First-principles data

a collision-limit estimate on ωB97M(2)//PBE0-D3(BJ) run on gas-phase reaction ZrFCl3 → ZrFCl2 + Cl (remark: not checked against measurements) finished: log10 of an upper bound on the high-pressure rate constant in s⁻¹ (200 °C) = -35.5, log10 of an upper bound on the high-pressure rate constant in s⁻¹ (300 °C) = -26.4, log10 of an upper bound on the high-pressure rate constant in s⁻¹ (400 °C) = -19.9
a collision-limit estimate on CCSD(T)//PBE0-D3(BJ) run on gas-phase reaction GaMe3(NCMe) → GaMe3 + MeCN, NCMe: acetonitrile (remark: not checked against measurements) finished: log10 of an upper bound on the high-pressure rate constant in s⁻¹ (200 °C) = 12.5